| Formula | Symmetry | Case | Functional | Remark | Result |
|---|---|---|---|---|---|
| O$_{6}$Si$_{2}$Zr | C2/c | - | r²SCAN | - | calculated band gap 4.66 eV |
| Ba$_{3}$C$_{3}$CoN$_{3}$ | P6$_{3}$/m | temperature: 300, carriers: electrons, doping: 19 | r²SCAN's bands with HSE06's correction to the gap (with spin-orbit coupling) | - | calculated band gap including spin-orbit coupling 1.18 eV |
| MgTi3Co4 | R-3m | (11-20) surface | RPBE | on (11−20), with the saddle 0.36 eV below the gas | DFT-RPBE N$_{2}$ dissociation barrier starting from the gas-phase molecule 0.00 eV |
| Ga$_{6}$Pt$_{4}$Th | P$\bar{6}$m2 | - | r²SCAN | - | incompressibility 154 GPa |
| As$_{4}$O$_{9}$Sm$_{2}$(1 0 0) surface | P$\bar{1}$ | - | r²SCAN | - | surface energy per unit area 0.30 J/m2 |
| Fe$_{8}$Hf$_{3}$Mn(10$\bar{1}$4) surface | R3m | - | r²SCAN | - | surface energy per unit area 2.59 J/m2 |
| H$_{2}$RhTa$_{2}$ | I4/mmm | - | PBEsol | - | G 91 GPa; elastic modulus (E) 244 GPa |
| Mg2HgS3 | Fdd2 | - | r²SCAN | - | atomic volume 23.7 Å³/atom |
| Ga$_{3}$RuZr$_{2}$(11$\bar{2}$0) surface | P6$_{3}$/mmc | - | r²SCAN | - | surface energy per unit area 1.70 J/m2 |
| GaSbTe$_{2}$ | R$\bar{3}$m | - | r²SCAN+rVV10 | - | atomic volume 28.8 Å³/atom |
| Al$_{9}$Tb$_{2}$Zr(1 1 2) surface | P4/mmm | - | r²SCAN | - | work function Φ 3.98 eV |
| InO$_{6}$Sb$_{3}$ | R$\bar{3}$ | - | r²SCAN+rVV10 | - | atomic volume 16.2 Å³/atom |
| Al$_{4}$Ca | I4/mmm | - | r²SCAN+rVV10 | - | incompressibility 61 GPa |
| Mg$_{2}$STe | I$\bar{4}$2d | - | r²SCAN+rVV10 | - | G 16 GPa; elastic modulus (E) 44 GPa |
| Mn$_{2}$Ni$_{4}$Zr$_{3}$ | P$\bar{1}$ | - | r²SCAN | - | net magnetization 0.58 μB/atom |
| Al$_{4}$Cu$_{15}$Zn(1 0 0) surface | P4/mmm | - | r²SCAN | - | surface energy per unit area 1.72 J/m2 |
| Cu$_{2}$GeSTe$_{3}$Zn | Cm | - | HSE06 | - | calculated smallest valence-to-conduction band separation at the same k-point 0.70 eV |
| Al$_{2}$Pd$_{5}$U | I4/mmm | - | r²SCAN | the magnetic order is undecided | net magnetization 0.32 μB/atom |
| C$_{4}$Ta$_{3}$Zr | I4/mmm | - | r²SCAN | - | atomic volume 11.5 Å³/atom |
| Al$_{3}$Ca$_{3}$N$_{5}$ | P$\bar{1}$ | neutral vacant N site (Va$_{\mathrm{N}}$) | r²SCAN | - | change in total supercell magnetisation on introducing a vacancy 1 μB |
| CdZn7Ni8O16 | R-3m | - | r²SCAN+U | - | atomic volume 9.7 Å³/atom |
| Bi$_{2}$GaIn(0 0 1) surface | I$\bar{4}$2d | - | r²SCAN | - | surface energy per unit area 0.45 J/m2 |
| Al$_{12}$Mg$_{16}$Sr | I$\bar{4}$3m | - | r²SCAN | - | formation energy -0.04 eV per atom |
| SrCaSn | Pnma | (001) surface | r²SCAN | - | surface energy per unit area 0.67 J/m2 |
| Ca$_{2}$Pt$_{2}$Zn | Immm | - | r²SCAN+rVV10 | - | net magnetization 0.00 μB/atom |
| Ca$_{2}$CdSe$_{3}$ | P3m1 | - | r²SCAN+rVV10 | - | net magnetization 0.00 μB/atom |
| TbIrGa$_3$ (101) | Pnma, no. 62 | - | r²SCAN | - | work function Φ 3.76 eV |
| TaNb2W8 | C2/m | - | RPBE | +0.51 eV and +0.89 eV on other faces | ΔE_C (RPBE) 0.52 eV |
| CaNi2Si3 | I4/mmm | - | r²SCAN | - | net magnetization 0.00 μB/atom |
| In$_{16}$S$_{48}$Sc$_{15}$Y | P1 | - | HSE06+D3 | - | calculated band gap including spin-orbit coupling 2.62 eV; density ρ 3.82 g/cm³; ΔE vs. competing phases 54 meV/atom |
| In$_{3}$Pt$_{4}$Sr$_{2}$ | Cmce | - | r²SCAN | - | atomic volume 21.6 Å³/atom |
| Ag$_{3}$BiCa$_{3}$F$_{18}$La$_{2}$ | P3 | - | PBE0 | - | atomic volume 13.9 Å³/atom |